Calculated properties

free-standing slab model of the anatase (I41/amd) TiO2 (101) surface containing 4 cation layers, p(2×1), both faces with 1 O replaced by 2 Cl apiece, per 39 Å² cell by PBEsol on r2SCAN+rVV10 geometries (remark: not checked against measurements) -> surface energy (mean of both faces, relative to the crystal and free HCl and H2O at 0 K) 0.3 J/m², energy change from the bare film (per O replaced by 2 Cl, taking up HCl and giving off H2O, negative if favorable) -0.756 eV, magnitude of the difference between its faces' vacuum levels 0.00 eV
substrate-free (01-11) slab of 6 cation planes cut from hexagonal La2O3 (space group P-3m1), indexed using lattice parameters 3.9, 3.9 and 6.1 Å, applied biaxial strain of +2%, nothing adsorbed by r2SCAN+rVV10 (remark: not checked against measurements) -> surface energy (mean of both faces, relative to the equally strained crystal) 1.0 J/m², energy relative to the bulk hexagonal (P-3m1) phase without strain 294.8 meV per cation, energy of the equally strained crystal that it was cut from relative to the bulk hexagonal (P-3m1) phase without strain 10.6 meV per cation, magnitude of the difference between its faces' vacuum levels 0.00 eV
freestanding (001)-oriented film of GeO2 in the α-PbO2 structure (Pbcn, 6 cation layers thick), 2×1 slab supercell, top and bottom each binding 5 H2O per 46 Å² cell, (hkl) in the 4.3 × 5.3 × 4.8 Å setting by PBEsol on r2SCAN+rVV10 geometries (remark: the same calculation in r2SCAN+rVV10 missed its lab check) -> surface energy (mean of both faces, relative to the crystal and free H2O at 0 K) -0.9 J/m², energy change from the bare film (per H2O taken up, negative if favorable) -1.197 eV
free-standing (010) slab of polar orthorhombic (Pca21) HfO2 with 6 cation layers, polar c direction, ε_∥ = -3% (biaxial), both faces bare by r2SCAN on r2SCAN+rVV10 geometries (remark: not checked against measurements; it may have no barrier to the lower form; only metastable) -> surface energy (mean of both faces, relative to the equally strained crystal) 2.1 J/m², energy relative to the bulk monoclinic (P21/c) phase without strain 691.7 meV per cation, magnitude of the difference between its faces' vacuum levels 0.00 eV